wurtzite AlN:Si with 6.25% cation-site substitution and 2.08% of cation sites vacant for charge compensation (fully relaxed, single Al₄₄Si₃N₄₈ SQS) was studied in r2SCAN+rVV10, where its volume per cation site equals 20.59 Å³, its ratio of lattice constants c/a equals 1.604 and its ⟨u⟩ equals 0.3816.

rock-salt MgO with 4 Be for Mg in 16 formula units (one quasi-random cell, (001) film at +2% biaxial strain, space group P1, pseudocubic axes a ≤ b) was studied in DFT-LDA (remark: not checked against measurements), where its lattice parameter a equals 4.196 Å, its unit-cell dimension b equals 4.198 Å, its c lattice parameter equals 4.088 Å, its V per formula unit equals 17.99 Å³ and its maximum absolute deviation of the lattice angles α, β, γ from 90° equals 1.4 degrees.